compound  symmetry  method  remark  formation energy [eV/atom]  experiment
Y<sub>4</sub>RhAl  F-43m, #216  hybrid DFT (HSE06)  -  -0.62  -
Mo<sub>6</sub>Ni<sub>7</sub>  R-3m, #166  DFT (LDA)  doubtful: it includes the strain energy of another functional's geometry  -0.06  -
Ba2CuAgAs2  Amm2  DFT (r2SCAN)  -  -0.85  -
Sr<sub>8</sub>MgIn<sub>2</sub>  Immm, #71  PET-OMat-S (machine-learned potential)  -  -0.14  -
HgZn3S3Se  P3m1  DFT-PBEsol  -  -0.61  -
Zr<sub>4</sub>ZnCdO  P-1, #2  hybrid DFT (HSE06)  -  -0.89  -
LiCu<sub>2</sub>TaSe<sub>2</sub>S<sub>2</sub>  P2, #3  SevenNet-0 (machine-learned potential)  -  -0.76  -
TaNb<sub>3</sub>W<sub>4</sub>  I4mm, #107  DFT-PBEsol  -  -0.06  -
ScPt2Si2  P4/nmm  PET-OMat-S (machine-learned potential)  -  -0.96  -
Ni<sub>2</sub>Pt<sub>2</sub>AlSi<sub>7</sub>  Fmm2, #42  DFT (LDA)  doubtful: it includes the strain energy of another functional's geometry  -0.51  -
Li2CaMgBr6  R3  PBEsol+D3(BJ)  doubtful: it includes the strain energy of another functional's geometry  -1.93  -
LiTl<sub>2</sub>TiCl<sub>6</sub>  R-3, #148  DFT-PBEsol  -  -1.45  -
Cd<sub>4</sub>ZrSc<sub>3</sub>Bi<sub>4</sub>  I-42m, #121  DFT-PBEsol  -  -0.35  -
W<sub>2</sub>Au<sub>10</sub>ZnPd<sub>3</sub>  Amm2, #38  MACE-MPA-0 (machine-learned potential)  -  0.15  -
Y<sub>4</sub>SnSbSeS  P2/m, #10  PET-OMat-S (machine-learned potential)  -  -1.41  -
BaZnSe<sub>2</sub>  P4<sub>2</sub>/m, #84  optB88-vdW  -  -1.38  -
Mn4PSbAs2  Cm  MACE-MPA-0 (machine-learned potential)  -  -0.26  -
SrCa<sub>2</sub>Cu<sub>3</sub>O<sub>6</sub>  C2/m, #12  DFT-PBEsol  -  -1.82  -
Sr<sub>8</sub>TeSe<sub>3</sub>H<sub>8</sub>  C2/m, #12  BEEF-vdW  doubtful: it includes the strain energy of another functional's geometry  -1.12  -
Ba<sub>2</sub>CuZn  P6<sub>3</sub>/mmc, #194  PET-OMat-S (machine-learned potential)  -  -0.13  -
Sr<sub>2</sub>PbZr<sub>3</sub>F<sub>18</sub>  Immm, #71  SevenNet-0+D3(BJ) (machine-learned potential)  -  -3.56  -
Hf2Si  P-62m  r²SCAN+SOC  -  -0.72  Hf2Si (I4/mcm): formation enthalpy = -190 kJ/mol (298 K)
BaAg<sub>3</sub>In<sub>4</sub>  P4/mmm, #123  hybrid DFT (HSE06)  doubtful: it includes the strain energy of another functional's geometry  -0.23  -
Fe5Co2Ni5  C2/m  BEEF-vdW  doubtful: it includes the strain energy of another functional's geometry  -0.01  -